Computed values

When ZrTiSi4 (space group P-1) is calculated with rev-vdW-DF2, the near-Fermi-level density of states (DOS, window half-width ≈ 0.4 eV) is 0.300 states/eV per atom.

When a neutral S-on-Ti antisite in TiCu3S4 (space group I-42m) (32-atom cell) is calculated with DFT-PBEsol, the near-Fermi-level density of states (DOS, window half-width ≈ 0.4 eV) is 0.625 states/eV per atom.

When a neutral Hf interstitial in HfZrInAl (space group P4mm) (32-atom cell) is calculated with HISS, the near-Fermi-level density of states (DOS, window half-width ≈ 0.4 eV) is 0.460 states/eV per atom.

We ran r2SCAN+D3(BJ) on Y8GeTe3Se3 (space group R-3m) and found that its near-Fermi-level density of states (DOS, window half-width ≈ 0.4 eV) is 0.429 states/eV per atom.

When Al substituting for Ge in Fe2Pt5Ge (space group Pbam) (1 in 4) is calculated with DFT-HSE06, the near-Fermi-level density of states (DOS, window half-width ≈ 0.4 eV) is 0.210 states/eV per atom, the total spin magnetic moment of the cell is 0.000 Bohr magnetons and the maximum local spin moment is 3.606 Bohr magnetons.

We ran SG4 on WPt5 (space group R32) and found that its near-Fermi-level density of states (DOS, window half-width ≈ 0.4 eV) is 0.878 states/eV per atom.

When CuBa2O4 (space group Fmmm) is calculated with DFT-r2SCAN, the near-Fermi-level density of states (DOS, window half-width ≈ 0.4 eV) is 0.568 states/eV per atom.

We ran optB88-vdW on Zr3GeN (space group Cmcm) and found that its near-Fermi-level density of states (DOS, window half-width ≈ 0.4 eV) is 0.486 states/eV per atom.

We ran DFT-HSE06 on neutral Al on the Zr site (Al_Zr) in Al6ZrSc2 (space group P6/mmm) (simulation box of 54 atoms) and found that its near-Fermi-level density of states (DOS, window half-width ≈ 0.4 eV) is 0.282 states/eV per atom.

When Ni2TaZrGe4 (space group P4mm) is calculated with optB88-vdW, the near-Fermi-level density of states (DOS, window half-width ≈ 0.4 eV) is 0.619 states/eV per atom.

We ran DFT-r2SCAN on CoFe4Ge2 (space group R-3m) and found that its near-Fermi-level density of states (DOS, window half-width ≈ 0.4 eV) is 0.566 states/eV per atom, its spin polarization near E_F is -35.39 % and its maximum local spin moment is 2.760 Bohr magnetons.

We ran HISS+SOC on a neutral Al monovacancy (V_Al) in Al2RhZr (space group P4/mmm) (simulation box of 32 atoms) and found that its near-Fermi-level density of states (DOS, window half-width ≈ 0.4 eV) is 0.455 states/eV per atom.

We ran DFT (LDA) on Al4N3P (space group P3m1) and found that its near-Fermi-level density of states (DOS, window half-width ≈ 0.4 eV) is 0.065 states/eV per atom.

When MnZn11Ga (space group Cm) is calculated with DFT-r2SCAN, the near-Fermi-level density of states (DOS, window half-width ≈ 0.4 eV) is 0.323 states/eV per atom, the spin polarization near E_F is -22.89 % and the maximum local spin moment is 3.258 Bohr magnetons.

When Al replacing Ga (Al_Ga) in GaRh4Sc3 (space group R-3m) (1/4 substitution) is calculated with DFT-r2SCAN, the near-Fermi-level density of states (DOS, window half-width ≈ 0.4 eV) is 0.302 states/eV per atom.

We ran DFT-r2SCAN on Cd replacing Mg (Cd_Mg) in AgMgSr2 (space group Fm-3m) (1/8 substitution) and found that its near-Fermi-level density of states (DOS, window half-width ≈ 0.4 eV) is 0.783 states/eV per atom.

We ran DFT-r2SCAN on P replacing Te (P_Te) (site 1 of 2) in BiIn4Te3 (space group I4/mmm) (1/12 substitution) and found that its near-Fermi-level density of states (DOS, window half-width ≈ 0.4 eV) is 0.324 states/eV per atom.

We ran DFT-HSE06 on Pd replacing Ru (Pd_Ru) (site 3 of 3) in Ru5Y6Mg (space group C2/m) (1/10 substitution) and found that its near-Fermi-level density of states (DOS, window half-width ≈ 0.4 eV) is 0.421 states/eV per atom.

We ran DFT-PBEsol on a neutral Al vacancy (next to 10 Al) in LaFeAl11 (space group P-1) (26-atom cell) and found that its near-Fermi-level density of states (DOS, window half-width ≈ 0.4 eV) is 0.451 states/eV per atom.

When a neutral H interstitial defect (H_i) in InPd2O4 (space group I4_1/a) (simulation box of 28 atoms) is calculated with DFT-r2SCAN, the near-Fermi-level density of states (DOS, window half-width ≈ 0.4 eV) is 0.186 states/eV per atom.

We ran DFT-HSE06 on P replacing N (P_N) (site 2 of 3) in Nb3CN2 (space group P-6m2) (1/16 substitution) and found that its near-Fermi-level density of states (DOS, window half-width ≈ 0.4 eV) is 0.333 states/eV per atom.

When PdPt11Te6 (space group P1) (close pair) is calculated with DFT-r2SCAN, the near-Fermi-level density of states (DOS, window half-width ≈ 0.4 eV) is 0.432 states/eV per atom.

We ran DFT-HSE06 on Sc2IrNi3 (space group R-3m) and found that its near-Fermi-level density of states (DOS, window half-width ≈ 0.4 eV) is 0.591 states/eV per atom, its Voigt–Reuss–Hill shear modulus is 59.87 GPa, its aggregate Young's modulus Y (VRH) is 160.9 GPa, its elastic constant C11 is 265.0 GPa, its elastic constant C12 is 138.6 GPa and its elastic constant C13 is 118.5 GPa.

When a neutral Se monovacancy (V_Se) (site 4 of 8) in ordered NbW0.5Mo0.5Se4 (space group P3m1) (simulation box of 36 atoms) is calculated with rMS-RPBEl, the near-Fermi-level density of states (DOS, window half-width ≈ 0.4 eV) is 0.415 states/eV per atom.